DFT results

h-BN-like Al0.75Sc0.25N with 16.7% La substitution on the cation sublattice, layers constrained to be planar, epitaxial constraint: wurtzite-phase (0001), biaxial strain 0%, single quasirandom configuration, Al28Sc12La8N48 by HSE06 on r²SCAN+rVV10 geometries (remark: this method missed its lab check) => calculated band gap (counting any defect levels) 2.6 eV
tetragonal P42/nmc ZrO2 with Ti substituting 3.12% of the cations, fully relaxed Zr31TiO64 supercell, one special quasi-random structure by r²SCAN+rVV10 (remark: not checked against measurements) => shortest edge of the pseudocubic cell 5.077 Å, middle edge of the pseudocubic cell 5.077 Å, longest edge of the pseudocubic cell 5.199 Å
elementary step H2O2* + iPr-amd* → OOH* + HiPr-amd* over Cu(111), HiPr-amd: N,N'-diisopropylacetamidine, iPr-amd: N,N'-diisopropylacetamidinate by rev-vdW-DF2 (remark: this method missed its lab check) => activation barrier from the separately adsorbed reactants 0.10 eV
dissociative electron ionisation of isolated Co(NO) (products: Co⁺, NO, 2 e⁻) by ωB97M-V//ωB97X-D3(BJ) (remark: not checked against measurements; a ground state's spin is unsure; spin-contaminated; lacks the spin-orbit correction) => thermochemical threshold energy at 0 K 8.56 eV
polar orthorhombic ZrO2 (space group 29) with cation-site La at 6.25% and compensating O vacancies on 1.56% of the O sublattice, (001) film, 0% epitaxial strain, one Zr30La2O63 SQS supercell by r²SCAN+rVV10 (remark: not checked against measurements) => lattice constant a 5.300 Å, lattice constant b 5.087 Å, lattice constant c 5.129 Å
amorphous In-Ga-Zn oxide (In:Ga:Zn = 1:1:2), Ga atom (neighbours O at 1.80, 1.85 and 1.87 Å; nearest metal Zn at 2.79 Å; 1.86 Å from the defect) with the most spin in its sphere at an O vacancy (charge +1; the missing O was bonded to 2 In, 1 Ga and 1 Zn; nearest metals Ga at 1.9 Å, In at 2.1 Å, Zn at 2.5 Å, In at 2.7 Å and Ga at 3.0 Å) by r²SCAN (remark: not checked against measurements; a learned potential made the glass; this method's Ga and In couplings were 30 to 70% too small in two measured radicals; the isotropic part lacks core polarization; this form is never the stable one in HSE06) => isotropic ⁶⁹Ga hyperfine coupling 1040 MHz, principal ⁶⁹Ga hyperfine value (smallest in size) 991 MHz, principal ⁶⁹Ga hyperfine value (middle in size) 993 MHz, principal ⁶⁹Ga hyperfine value (largest in size) 1135 MHz
amorphous In-Ga-Zn oxide (In:Ga:Zn = 2:1:2), O atom (neighbours Ga at 2.01 Å (which has 5 O), In at 2.09 Å (3 O), In at 2.23 Å (6 O), In at 2.49 Å (6 O); 3.33 Å from the defect) at an O vacancy holding one H (charge 0; as H on metal; the missing O was bonded to 2 In and 1 Ga; nearest metals Ga at 1.6 Å, In at 1.8 Å, In at 3.2 Å, Ga at 3.2 Å and Zn at 3.5 Å) by r²SCAN (remark: not checked against measurements; a learned potential made the glass; this form is never the stable one in HSE06) => isotropic ¹⁷O hyperfine coupling -34.7 MHz, principal ¹⁷O hyperfine value (smallest in size) -24.9 MHz, principal ¹⁷O hyperfine value (middle in size) -25.2 MHz, principal ¹⁷O hyperfine value (largest in size) -54.0 MHz
intermediate in the aqueous oxidation of the Ge-Si bond of Ge(SiH3)F2-SiH3 (a cluster model of SiGe) by H2O2, 3 further explicit waters, etchant at 1 mol/L, multistep oxidation; at this point: with the bond broken and nothing in its place by ωB97M-V/SMD//B3LYP-D4 => intrinsic atomic orbital charge on the central Ge 0.52 e, intrinsic atomic orbital charge on the leaving Si 1.02 e
the gas-phase ligand exchange In(CH3)3 + Al(C2H5)3 → In(C2H5)(CH3)2 + Al(C2H5)2(CH3) by CCSD(T)//ωB97X-D3(BJ) (remark: not checked against measurements) => reaction enthalpy at 298 K -3.9 kJ/mol
Co* on Co/Si-terminated CoSi(100), lateral cell area: 1.17 nm² by RPBE//rev-vdW-DF2 (remark: not checked against measurements; lies above a mixture of thinner and denser layers in rev-vdW-DF2) => mean formation energy per adsorbate (17.9 per nm², against Co(s)) 0.35 eV
MoO2Cl2 on wurtzite ZnO(0001) hydroxylated with 5.6 bridging OH per square nanometre, not dissociated, surface concentration 0.92E14 cm-2 by r²SCAN+rVV10 (remark: partly dissociated, with a bond stretched by over 18%; the slab has an unscreened polarization field; a bond of the surface opens) => net Bader charge on the adsorbate -0.45 e, vacuum level shift on adsorption 1.92 eV
parallel-plate capacitor of wurtzite-type Al0.67Sc0.33N(0001) with both V(001) plates grounded, 8 cation planes thick, ordered alloy with zigzag chains of the rarer cation, bcc V strained to fit the film, single domain by RPBE on r²SCAN+rVV10 geometries (remark: the same calculation in HSE06 missed its lab check; the electrode is strained by up to 5.4%; an interface reacted; a band edge is near the Fermi level in r2SCAN+rVV10, so carriers may spill into the film) => electron barrier (interface that the polarization points away from) 0.92 eV, electron barrier (interface that the polarization points toward) 0.16 eV, hole barrier (interface that the polarization points away from) 1.85 eV, hole barrier (interface that the polarization points toward) 2.61 eV
the reaction Al(CH2CHCH2)I2* → AlI2* + CH2CHCH2* on Al/Co-terminated CoAl(110) by r²SCAN+rVV10//rev-vdW-DF2 (remark: the same calculation in rev-vdW-DF2 missed its lab check; an adsorbate has partly split; close to its periodic image, so may depend on the cell's size; only an estimate, as no saddle converged; the slab's lower magnetic state isn't used) => activation barrier from the adsorbed reactant 0.85 eV
ZnInGaO4 (R3m, #160), Li(i) center by DD-RSH-CAM => distance from the Li atom to its nearest neighbour, O (charge +1) 1.94 Å
TiI3* dissociation to TiI2* and I* on C54-phase TiSi2(131) with mixed Si/Ti termination (indexed with a < b < c) by optB88-vdW//rev-vdW-DF2 (remark: the same calculation in rev-vdW-DF2 missed its lab check) => activation barrier from the adsorbed reactant 0.14 eV
pristine Au(111), ordered monolayer of the thiol C6HF5S (R-SH → RS* + ½ H2, R = pentafluorophenyl), surface density 3.92 molecules per nm², 2 in each cell by optB88-vdW on rev-vdW-DF2 geometries (remark: not checked against measurements; without the metal adatoms that real thiolates bind; without the herringbone reconstruction) => reaction energy per molecule (from the uncoated surface and the gas, negative if favourable) -0.78 eV
wurtzite AlN with Ca on 4.17% of the cation sites and Ti on 4.17% of the cation sites, stress-free, one quasi-random Al44Ca2Ti2N48 cell, lowest unconstrained path found for polarization reversal in 48 formula units by PBEsol (remark: not checked against measurements) => switching barrier 78.6 meV per formula unit
amorphous indium gallium zinc oxide with an atomic ratio of In:Ga:Zn = 5:1:6, O atom (bonded to 1 In, 1 Ga and 2 Zn at 1.88 to 2.19 Å), undefected host, quenched structure no. 2 by r²SCAN (remark: such values missed their lab check; a learned potential made the glass; the sign means little, as η is near 1) => quadrupole coupling C_Q of ¹⁷O -2.91 MHz, field-gradient asymmetry η 0.90
the reaction Mo(Cp)* → Mo(cyclo[CCHCHCHCH])* + H* on Mo(321) by rev-vdW-DF2 (remark: this method missed its lab check) => activation barrier from the adsorbed reactant 0.48 eV
α-SiO2(0001) (quartz) with 9.7 geminal Si–OH groups per nm², C atom (in C3H10N, which has no bond to the surface; bonded to 3 H and C) of reacted HNEtMe (turned into C3H10N (with H from the slab, with no bond to the surface)), at a coverage of 0.70/nm² by HSE06 ΔSCF on r²SCAN+rVV10 geometries (remark: its lab check passed, but had no case like this; other products may be lower) => core-level C 1s binding energy (from the vacuum level of the adsorbate-free surface, calibrated to one measured line) 291.13 eV
K single atom + V_S(top) in free-standing 1H-NbS2 monolayer by r²SCAN+rVV10 on rev-vdW-DF2 geometries (remark: this method missed its lab check; noisy, as this method makes the sheet falsely magnetic) => energy relative to the free atom (at the transition state for passing through) 2.90 eV, energy relative to an adatom on the pristine sheet (at the transition state for passing through) 6.54 eV
phosphorus-doped oxide (PSG) with 1 P per 8 Si (Si32P4O74 cell), reaction Si-O + HBr → Si-Br + H-O of one molecule with one Si-O bond, one bond selected for low ETS, r = 1.63 Å, CN(attacked Si) = 4 O, CN(leaving O) = 2 Si, θ(Si–O–Si) = 126° by PBE0-D3(BJ) on r²SCAN+rVV10 geometries (remark: the same calculation in r2SCAN+rVV10 missed its lab check on reaction energies; the glass is a bond-switching model; the attacked bond doesn't fully break) => reaction energy (from the free gas and the empty glass, negative if favourable) 0.25 eV
gaseous CNMe, name: methyl isocyanide by ωB97M-V//ωB97X-D3(BJ) (remark: not checked against measurements; the ion is at best metastable; a dipole-bound anion wouldn't show in this basis) => adiabatic electron affinity (the anion is in loosely held pieces) -0.23 eV
BO adsorbed on Al/Ir-terminated IrAl(110) by r²SCAN+rVV10//rev-vdW-DF2 (remark: the same calculation in rev-vdW-DF2 missed its lab check) => formation energy (against BH3(g), H2O(g) and H2(g)) -2.38 eV
amorphous In-Ga-O with In:Ga = 1:2, Ga atom (bonded to 4 O; to 5 O without the defect; 2.16 Å from the defect) at an O vacancy holding two H (charge +2; as one H on metal and a hydroxyl; the missing O was bonded to 1 In and 2 Ga; nearest metals Ga at 1.8 Å, In at 2.1 Å, Ga at 2.2 Å, In at 3.3 Å and Ga at 3.6 Å) by LAK on r²SCAN geometries (remark: such values missed their lab check; a learned potential made the glass; the structure isn't a minimum in HSE06) => quadrupole coupling C_Q of ⁷¹Ga -23.6 MHz
amorphous In-Ga-Zn oxide (In:Ga:Zn = 1:2:1), In atom (bonded to 5 O; 3.83 Å from the defect) at an O vacancy holding one H (charge +1; as H on metal; the missing O was bonded to 1 In and 2 Ga; nearest metals Ga at 1.8 Å, In at 1.9 Å, Ga at 2.2 Å, Ga at 3.6 Å and Ga at 3.7 Å) by r²SCAN (remark: not checked against measurements; a learned potential made the glass; includes a lasting rearrangement of the glass; without the cell's charged background, about 0.2 eV higher per unit of positive charge; with the core hole its sign may differ) => initial-state In 1s binding-energy shift (relative to its element's mean in the defect-free film) 0.01 eV, initial-state In 1s binding-energy shift (relative to the same atom without the defect) -0.02 eV
an N vacancy near the interface of SiO2 on Si3N4, 2.4 Å into the amorphous Si3N4 from interface 2, at a site bonded to 3 Si, Fermi level at the VBM of amorphous Si3N4, against N2 molecules by HSE06 (remark: one site in one model; not checked against measurements) => formation energy (charge +1) 2.78 eV, formation energy (charge 0) 5.09 eV, formation energy (charge -1) 7.80 eV
isolated system of one neutral titanium atom and one neutral cobalt atom, lowest-energy electronic solution found by scalar-relativistic r²SCAN => highest occupied orbital energy (1.1 Å apart) -3.20 eV, highest occupied orbital energy (1.2 Å apart) -3.05 eV, highest occupied orbital energy (1.3 Å apart) -3.01 eV, highest occupied orbital energy (1.4 Å apart) -2.99 eV, highest occupied orbital energy (1.5 Å apart) -2.96 eV, highest occupied orbital energy (1.6 Å apart) -2.95 eV
amorphous In-Ga-O with In:Ga = 1:5, Ga atom (with a share of the trapped electrons; neighbours O at 1.81, 1.88 and 1.89 Å; nearest metal In at 2.58 Å; 2.74 Å from the defect) at interstitial H (charge -1; as a hydroxyl; nearest metals Ga at 2.6 Å, Ga at 2.6 Å, Ga at 2.7 Å, Ga at 2.8 Å and Ga at 2.8 Å) by LAK on r²SCAN geometries (remark: such values missed their lab check; a learned potential made the glass; metals trap two of the electrons, and in HSE06 such forms are almost never as stable as charge +1; includes a lasting rearrangement of the glass) => quadrupole coupling C_Q of ⁷¹Ga -21.6 MHz, field-gradient asymmetry η 0.72
unsupported (101) nanosheet comprising 5 cationic layers of t-HfO2 (P42/nmc), 3 adsorbed NH3 per face per 45 Å² surface unit cell, indices based on a 3.6 × 3.6 × 5.2 Å unit cell by one-shot HSE06 on r²SCAN+rVV10 orbitals and geometries (remark: not checked against measurements; it may have no barrier to the lower form; sensitive to the arrangement of H; only metastable) => change in ionisation energy from the bare film (from the bulk band edge, mean of both faces) -2.45 eV
Li2Sr3 (P4_2/mnm, #136), r2SCAN-relaxed structure by PBEsol + Boltzmann transport with a constant relaxation time (remark: the same calculation in r2SCAN missed its lab check on Hall coefficients for a constant mean free path; the structure isn't fully relaxed; the mean Hall coefficient's sign depends on the scattering that is assumed) => ordinary weak-field Hall coefficient at 295 K (negative if electron-like) (field along a) 8.22 ×10⁻¹⁰ m³/C, ordinary weak-field Hall coefficient at 295 K (negative if electron-like) (field along c) -14.0 ×10⁻¹⁰ m³/C, ordinary weak-field Hall coefficient at 295 K (negative if electron-like) (averaged over directions) 0.812 ×10⁻¹⁰ m³/C
CH3O adsorbed on Ir(111), lateral cell area: 1.03 nm² by RPBE//rev-vdW-DF2 (remark: a forced packing, past saturation) => mean formation energy per adsorbate (11.6 per nm², against CH4(g), H2O(g) and H2(g)) 2.95 eV